Simulation summary

barium copper chromium telluride (BaCuCrTe<sub>3</sub>) [P2<sub>1</sub>/m] by r²SCAN+rVV10 → sizes of spin moments (with spin-orbit coupling, Cr) 3.20 μB
C7H7BrO [P21] by r²SCAN+SOC → valence spin splitting 16 meV, valence spin splitting coefficient α 0.28 eV Å, conduction spin splitting 0.00 meV
LaZrIr intermetallic [P4/nmm] by r²SCAN → formation energy -0.76 eV per atom
elpasolite cesium sodium scandium chloride by r²SCAN+rVV10 → mean electron effective mass 4.10 electron masses